First-principles data

Within r2SCAN meta-GGA, gamma′-Co$_3$Ti (remark: doubtful) is found to have a mean density of states in a window of roughly ±0.4 eV centred on E$_F$ of 0.762 states/eV per atom, a degree of spin polarisation around E$_F$ of -89.62 % and a highest spin magnetic moment among all atomic sites of 1.281 μB. Within vdW-DF3-opt2, Ni$_3$Pt$_5$Si$_8$ (space group Pm) is found to have a mean density of states in a window of roughly ±0.4 eV centred on E$_F$ of 0.271 states/eV per atom. An In-for-Al substitution in Al$_2$RhZr (space group P4/mmm) (1 out of 16) was studied in r2SCAN meta-GGA, where its mean density of states in a window of roughly ±0.4 eV centred on E$_F$ equals 0.543 states/eV per atom. Within vdW-DF3-opt2, Ta4V3 (space group P6/mmm) is found to have a mean density of states in a window of roughly ±0.4 eV centred on E$_F$ of 1.072 states/eV per atom. CaGe$_2$Zn$_3$ (space group C2/m) was studied in r2SCAN+rVV10, where its mean density of states in a window of roughly ±0.4 eV centred on E$_F$ equals 0.204 states/eV per atom. A neutral S-site vacancy (site 1 of 4) in Mo$_2$S$_8$TaV (space group P-6m2) (calculated in a cell of 36 atoms) was studied in HSE06+D3(BJ), where its mean density of states in a window of roughly ±0.4 eV centred on E$_F$ equals 0.128 states/eV per atom, its degree of spin polarisation around E$_F$ equals -25.04 %, its net spin magnetisation per cell equals 5.661 μB and its highest spin magnetic moment among all atomic sites equals 1.174 μB. Within r2SCAN meta-GGA, a Sb-for-P substitution (6-fold site) in MgP$_4$V$_6$ (space group P-6m2) (1 out of 12) is found to have a mean density of states in a window of roughly ±0.4 eV centred on E$_F$ of 0.770 states/eV per atom. Cl$_3$HfK (space group P6$_3$/mmc) was studied in r2SCAN meta-GGA (remark: doubtful), where its mean density of states in a window of roughly ±0.4 eV centred on E$_F$ equals 0.335 states/eV per atom.